Compound, Symmetry, System, lab value, Method, Remark, Result
VMoN₂, P-3m1, "neutral vanadium on the Mo site, 36-atom supercell", -, GGA-PBE, -, average outward displacement of the defect's nearest neighbors -0.036 angstrom; maximum host-atom displacement Δr_max 0.037 angstrom
Sr₂TiNbO₆, Fm-3m, -, -, revPBE, doubtful: it includes the strain energy of another functional's geometry, excess enthalpy over a mechanical mixture of Pm-3m SrNbO₃ and Pm-3m SrTiO₃ -20.62 meV per atom
LaAlO3, I4/mcm, "neutral Al-on-La antisite, 40-atom cell, from the pure elements", -, GGA-PBE, -, E_form 5.4 eV
Bi₂Te₃, R-3m, "two-dimensional structure, 2-layer", bulk Bi2Te3 (R-3m): smallest direct gap 0.18 eV, PBEsol+D3, -, calculated lowest direct band-gap energy E_dir 0.569 eV
SiGe(001) slab, Pmma, "slab thickness 16.8 Å, H-passivated", "Si0.5Ge0.5 (alloy, amorphous): optical gap 1.43 eV (film, hydrogenated a-Si,Ge:H, about 50 at.% Ge, magnetron sputtered, Tauc plot)", GGA-PBEsol, -, calculated band gap 0.7 eV
BaSr2Ti3O9, P4/mmm, "neutral O interstitial, 30-atom cell", -, GGA-PBEsol, -, maximum host-atom displacement Δr_max 0.493 angstrom
MoRuCoPtSi₈, P2/m, -, -, GGA-PBE, -, average volume per atom 15 A^3/atom
zinc blende ZnSe(110) slab, F-43m, 18.3 Å thick film, ZnSe (F-43m): band gap 2.7 eV (p-type), GLLB-SC, -, calculated band gap 2.6 eV
rhombohedral BN, -, "two-dimensional structure, 1L nanosheet", "BN (cubic, F-43m): electron affinity -0.3 eV", rev-vdW-DF2, -, E_vac − E_CBM 1.7 eV
HfTi3N4, C2/m, "O substituting for N (next to 2 Hf and 4 Ti), 25% O", -, r²SCAN, -, electronic DOS in a window of about ±0.4 eV centered on the Fermi energy 0.380 states/eV per atom
TiVO₄, Cmmm, -, -, GGA-PBE, -, electronic DOS in a window of about ±0.2 eV centered on the Fermi energy 0.483 states/eV per atom; spin polarization near EF 99.61 %; largest local magnetic moment (spin contribution) 0.765 μ_B
In4Ga2P3As3, P3m1, -, -, GGA-PBEsol, doubtful, Voigt–Reuss–Hill shear modulus 28.04 GPa; VRH Young's modulus 72.95 GPa; elastic stiffness coefficient c11 101.9 GPa; elastic stiffness coefficient c12 50.17 GPa; elastic stiffness coefficient c13 32.71 GPa; elastic stiffness coefficient c33 114.0 GPa